Simulation summary

DFT (r2SCAN) run on copper disulphide [Pa3̄] finished: ΔHf = -0.18 eV atom⁻¹
DFT (r2SCAN) run on vanadium aluminum carbide V₅AlC₂ [Immm] finished: density = 5.55 g/cc, energy above the lowest-energy combination of other phases = 90 meV/atom, cohesive energy of the solid = 5.71 eV atom⁻¹, density of states at the Fermi level = 0.47 per eV per atom
RPBE run on Ruddlesden-Popper Sr3Mo2O7 [I4/mmm], (001) surface, slab: large finished: E_ads of H₂O (RPBE) = -0.69 eV, E_ads of NH₃ (RPBE) = -0.44 eV, E_ads(H₂O) − E_ads(NH₃) (RPBE) = -0.252 eV
HSEsol run on lanthanum indium aluminum antimonide LaIn₃Al₈Sb₁₂ [P1] finished: calculated VBM–CBM gap = 0.98 eV
DFT (r2SCAN) run on Bi2MgO5 [Pbca] finished: bulk modulus = 104 GPa
DFT (r2SCAN) run on intermetallic YNiHg [Cmcm] finished: net magnetization = 0.00 μ_B/atom
BEEF-vdW, on RPBE's structures run on intermetallic ScCoNiSn [F4̄3m], (110)-oriented surface finished: adsorption energy ΔE_H calculated with the BEEF-vdW functional = -0.70 eV, adsorption energy ΔE_ads of CH₃ calculated with the BEEF-vdW functional = 0.32 eV, BEEF-vdW adsorption energy difference E_ads(H) − E_ads(CH₃) = -1.02 eV
the study of adsorption in HSE06+D4 (starting from r2SCAN's structures) run on AgVOF₄ [P2₁/c], (011)-oriented surface finished: energy of adsorption of CO from the D4-corrected HSE06 hybrid functional = -0.76 eV
hybrid DFT (HSE06) run on rock salt gallium mononitride [Fm3̄m] finished: calculated minimum direct band gap = 4.14 eV [expt.: GaN (P63mc): band gap = 3.36 eV (300 K, direct)]
r2SCAN+rVV10 run on MnPt2Se6 [P-31m] finished: bulk modulus = 43 GPa
r2SCAN, over all directions run on rubidium silver bismuth fluoride Rb₂AgBiF₆ [Fm3̄m] finished: CBM effective mass = 0.76 m_0
r2SCAN+rVV10 run on samarium tungsten zinc antimonide Sm₁₆WZn₇Sb₃₂ [I4̄2m] finished: density = 7.67 g/cc
DFT (r2SCAN) run on SrLaMnNbO₆ [Pc] finished: bulk modulus = 147 GPa
DFT (r2SCAN) run on vanadium antimonide V₂Sb [I4/mmm] finished: bulk modulus = 89 GPa
hybrid DFT (HSE06) run on calcium lutetium sulfide CaLu₂S₄ [Pnma] finished: calculated minimum direct band gap = 2.44 eV, calculated band gap with SOC = 2.43 eV
DFT (r2SCAN) run on Th2S3-type dititanium trioxide [Pnma] finished: r2SCAN-calculated ε_inf = 16.71 [expt.: Ti2O3 (R-3c): electronic permittivity = 31.2 (in the basal plane, IR reflectance oscillator fit)]
HSEsol run on CaAg₄Zn₇In₄Te₁₆ [I4̄], nonmagnetic calculation finished: ΔHf = -0.52 eV atom⁻¹
r2SCANh run on NbCd₈GaSn₄Ge₂P₁₆ [I4̄], nonmagnetic calculation finished: density = 4.69 g/cc
r2SCAN+rVV10 run on CuZnGaSe3 [Cm] finished: shear modulus = 30 GPa, elastic modulus = 80 GPa
DFT (r2SCAN) run on tetragonal elemental tantalum [P4₂/mnm], (101)-oriented surface finished: γ_surf = 2.72 J/m² [expt.: Ta (bcc, Im-3m): mean surface energy = 2.8 J/m²]
DFT (r2SCAN) run on ZrVC2 [R-3m] finished: net magnetization = 0.00 μ_B/atom
HSE06+D3 run on In₂SbP [I4̄2d] finished: calculated minimum direct band gap = 0.99 eV, calculated band gap with SOC = 0.86 eV, density = 5.53 g/cc, energy above the lowest-energy combination of other phases = 22 meV/atom
r2SCAN+U run on Fe3(PO4)2(OH)3 [Pbcn] finished: ΔG_OH* = 2.27 eV, overpotential for water oxidation to O₂ = 1.04 V, ΔG_O* − ΔG_OH* = 2.13 eV
the Bethe-Salpeter equation (on r2SCAN's bands) run on potassium tin oxide KSnO₂ [P1̄], gap: HSE06 finished: BSE-calculated electron–hole binding energy of the lowest-lying spin-singlet exciton = 0.844 eV, E(first bright exciton) − E(S1) = 0.000 meV, splitting between the lowest singlet and the first non-dark singlet = 0.000 meV, first bright exciton's total oscillator strength = 1.75 per nm³, oscillator strength of the first bright exciton along its strongest polarization direction = 5.3 per nm³, ΔEST = 678.0 meV